First-principles data

- W (110), bare, MoOCl4 adsorbed on a full inhibitor layer of trimethoxy(propyl)silane (bound by Si(nPr)(OMe)3 → SiC5H13O2* + CH2O* + ½ H2; 2.0 per nm²), less one molecule per cell,, in-plane cell area 1.48 nm²: transition-state theory on r2SCAN+rVV10 (remark: not checked against measurements; the reference layer relaxed to a lower form; with estimated vibrations) activation energy for molecular desorption from the Arrhenius equation at 400 °C 6.42 eV, log10 of the prefactor of molecular desorption in s⁻¹ at 400 °C 18.0, log10 of the molecular desorption rate constant in s⁻¹ at 250 °C -43.9, log10 of the molecular desorption rate constant in s⁻¹ at 400 °C -30.1, log10 of the molecular desorption rate constant in s⁻¹ at 550 °C -21.4
- a-SiO2 (4.1 OH/nm²), HfCl4 adsorbed on a full inhibitor layer of 2,2,6,6-tetramethyl-3,5-heptanedione (enol) (bound by Hthd + OH* → C11H19O2* + H2O; 1.4 per nm²), less one molecule per cell,, in-plane cell area 1.45 nm²: transition-state theory on HSE06-D3(BJ)//r2SCAN+rVV10 (remark: not checked against measurements; one patch of a glass that a learned potential made; the slab has a lower form; with estimated vibrations) activation energy for molecular desorption from the Arrhenius equation at 250 °C 1.56 eV, log10 of the molecular desorption rate constant in s⁻¹ at 150 °C -0.9, log10 of the molecular desorption rate constant in s⁻¹ at 250 °C 2.7, log10 of the molecular desorption rate constant in s⁻¹ at 350 °C 5.1
- bare Mo(110), trimethylindium adsorbed on a full inhibitor layer of (dimethylamino)trimethylsilane (bound by SiMe3(NMe2) → SiC5H14N* + ½ H2; 2.0 per nm²), less one molecule per cell,, 1.54 nm² cell: transition-state theory on rev-vdW-DF2//r2SCAN+rVV10 (remark: not checked against measurements; with estimated vibrations) activation energy for molecular desorption from the Arrhenius equation at 250 °C 0.47 eV, log10 of the molecular desorption rate constant in s⁻¹ at 150 °C 10.7, log10 of the molecular desorption rate constant in s⁻¹ at 250 °C 11.8, log10 of the molecular desorption rate constant in s⁻¹ at 350 °C 12.5
- bare Ru(0001), bis(cyclopentadienyl)dihydridomolybdenum adsorbed, 1.01 nm² cell: transition-state theory on r2SCAN+rVV10 (remark: crowded by its periodic images; the adsorbed molecule has a nearly broken bond) activation energy for molecular desorption from the Arrhenius equation at 250 °C 4.38 eV, log10 of the prefactor of molecular desorption in s⁻¹ at 250 °C 18.1, log10 of the molecular desorption rate constant in s⁻¹ at 150 °C -34.1, log10 of the molecular desorption rate constant in s⁻¹ at 250 °C -24.1, log10 of the molecular desorption rate constant in s⁻¹ at 350 °C -17.4, log10 of the molecular desorption rate constant in s⁻¹ at 450 °C -12.5
- Cu2O(100) with 5.6 bridging OH per nm² (a model of copper's native oxide), trimethoxy(propyl)silane adsorbed, 1.43 nm² cell: transition-state theory on optB88-vdW//r2SCAN+rVV10 (remark: not checked against measurements) activation energy for molecular desorption from the Arrhenius equation at 250 °C 1.08 eV, log10 of the molecular desorption rate constant in s⁻¹ at 150 °C 6.6, log10 of the molecular desorption rate constant in s⁻¹ at 250 °C 9.1, log10 of the molecular desorption rate constant in s⁻¹ at 350 °C 10.7, log10 of the molecular desorption rate constant in s⁻¹ at 450 °C 11.9
- bare TiN(100) surface, RuO4 adsorbed on a full inhibitor layer of 1,2,4-triazole (bound by triazole → C2H2N3* + ½ H2; 5.6 per nm²), in-plane cell area 1.78 nm²: transition-state theory on optB88-vdW//r2SCAN+rVV10 (remark: not checked against measurements; with estimated vibrations) activation energy for molecular desorption from the Arrhenius equation at 250 °C 0.42 eV, log10 of the molecular desorption rate constant in s⁻¹ at 150 °C 10.3, log10 of the molecular desorption rate constant in s⁻¹ at 250 °C 11.3, log10 of the molecular desorption rate constant in s⁻¹ at 350 °C 12.0
- Cu (111), bare, methoxo(methyl)bis(methylcyclopentadienyl)hafnium adsorbed, in-plane cell area 1.48 nm²: transition-state theory on optB88-vdW//r2SCAN+rVV10 (remark: not checked against measurements) activation energy for molecular desorption from the Arrhenius equation at 250 °C 1.02 eV, log10 of the molecular desorption rate constant in s⁻¹ at 150 °C 5.9, log10 of the molecular desorption rate constant in s⁻¹ at 250 °C 8.3, log10 of the molecular desorption rate constant in s⁻¹ at 350 °C 9.8, log10 of the molecular desorption rate constant in s⁻¹ at 450 °C 10.9
- amorphous TiO2 with 4.1 OH per nm², tricarbonyl(trimethylenemethane)ruthenium adsorbed on a full inhibitor layer of pyridine (bound by pyridine + H* → C5H6N*; 1.4 per nm²), 1.46 nm² cell: transition-state theory on ωB97M-V//r2SCAN+rVV10 (remark: not checked against measurements; one patch of a glass that a learned potential made; the reference layer relaxed to a lower form; with estimated vibrations) activation energy for molecular desorption from the Arrhenius equation at 250 °C 0.67 eV, log10 of the molecular desorption rate constant in s⁻¹ at 150 °C 9.5, log10 of the molecular desorption rate constant in s⁻¹ at 250 °C 11.1, log10 of the molecular desorption rate constant in s⁻¹ at 350 °C 12.1
- amorphous Si2N2O surface terminated with 1.7 NH2, 3.4 OH and 3.4 NH groups per nm², B2H6 adsorbed, in-plane cell area 1.18 nm²: transition-state theory on ωB97M-V//r2SCAN+rVV10 (remark: not checked against measurements; one patch of a glass that a learned potential made; the slab has a lower form) activation energy for molecular desorption from the Arrhenius equation at 250 °C 0.31 eV, log10 of the molecular desorption rate constant in s⁻¹ at 150 °C 11.2, log10 of the molecular desorption rate constant in s⁻¹ at 250 °C 11.9, log10 of the molecular desorption rate constant in s⁻¹ at 350 °C 12.4, log10 of the molecular desorption rate constant in s⁻¹ at 450 °C 12.7
- GaN(0001) with 0.75 ML OH + 0.25 ML H2O on the surface Ga atoms, aniline adsorbed, in-plane cell area 1.05 nm²: transition-state theory on HSE06-D3(BJ)//r2SCAN+rVV10 (remark: not checked against measurements; the polar slab has an unscreened field; the slab has a lower form) activation energy for molecular desorption from the Arrhenius equation at 250 °C 0.66 eV, log10 of the molecular desorption rate constant in s⁻¹ at 150 °C 9.6, log10 of the molecular desorption rate constant in s⁻¹ at 250 °C 11.1, log10 of the molecular desorption rate constant in s⁻¹ at 350 °C 12.1, log10 of the molecular desorption rate constant in s⁻¹ at 450 °C 12.8
- a-Si3N4 with 4.3 NH2/nm² and 4.3 NH/nm², Si2Cl6 adsorbed, in-plane cell area 1.16 nm²: transition-state theory on r2SCAN+rVV10 (remark: not checked against measurements; includes a surface proton's move; one patch of a glass that a learned potential made; the slab has a lower form) activation energy for molecular desorption from the Arrhenius equation at 250 °C 1.14 eV, log10 of the prefactor of molecular desorption in s⁻¹ at 250 °C 19.1, log10 of the molecular desorption rate constant in s⁻¹ at 150 °C 5.5, log10 of the molecular desorption rate constant in s⁻¹ at 250 °C 8.1, log10 of the molecular desorption rate constant in s⁻¹ at 350 °C 9.9, log10 of the molecular desorption rate constant in s⁻¹ at 450 °C 11.1
- bare Co(0001), bis(cyclopentadienyl)dihydridomolybdenum adsorbed, 0.84 nm² cell: transition-state theory on rev-vdW-DF2//r2SCAN+rVV10 (remark: this method missed its lab check on desorption; crowded by its periodic images; the adsorbed molecule has a nearly broken bond) activation energy for molecular desorption from the Arrhenius equation at 250 °C 2.15 eV, log10 of the molecular desorption rate constant in s⁻¹ at 150 °C -7.8, log10 of the molecular desorption rate constant in s⁻¹ at 250 °C -2.9, log10 of the molecular desorption rate constant in s⁻¹ at 350 °C 0.4, log10 of the molecular desorption rate constant in s⁻¹ at 450 °C 2.8
- a-Al2O3 (7.2 OH/nm²), Mo(C6H6)2 adsorbed on a full inhibitor layer of acetylacetone (enol) (bound by Hacac + OH* → C5H7O2* + H2O; 3.6 per nm²), less one molecule per cell,, in-plane cell area 1.11 nm²: transition-state theory on HSE06-D3(BJ)//r2SCAN+rVV10 (remark: not checked against measurements; a structure isn't fully relaxed; one patch of a glass that a learned potential made; the slab has a lower form; with estimated vibrations) activation energy for molecular desorption from the Arrhenius equation at 250 °C 0.47 eV, log10 of the molecular desorption rate constant in s⁻¹ at 150 °C 10.8, log10 of the molecular desorption rate constant in s⁻¹ at 250 °C 11.9, log10 of the molecular desorption rate constant in s⁻¹ at 350 °C 12.6
- amorphous HfO2 with 6.7 OH per nm², isopropanol adsorbed, 1.19 nm² cell: transition-state theory on optB88-vdW//r2SCAN+rVV10 (remark: not checked against measurements; one patch of a glass that a learned potential made) activation energy for molecular desorption from the Arrhenius equation at 250 °C 1.14 eV, log10 of the molecular desorption rate constant in s⁻¹ at 150 °C 3.7, log10 of the molecular desorption rate constant in s⁻¹ at 250 °C 6.3, log10 of the molecular desorption rate constant in s⁻¹ at 350 °C 8.1, log10 of the molecular desorption rate constant in s⁻¹ at 450 °C 9.3
- bare C54-phase TiSi2(001), MoCl5 adsorbed on a full inhibitor layer of acetic acid (bound by AcOH → C2H3O2* + H*; 3.2 per nm²), in-plane cell area 1.57 nm²: transition-state theory on optB88-vdW//r2SCAN+rVV10 (remark: not checked against measurements; the slab has a lower form; with estimated vibrations) activation energy for molecular desorption from the Arrhenius equation at 400 °C 1.53 eV, log10 of the molecular desorption rate constant in s⁻¹ at 250 °C 4.6, log10 of the molecular desorption rate constant in s⁻¹ at 400 °C 7.9, log10 of the molecular desorption rate constant in s⁻¹ at 550 °C 10.0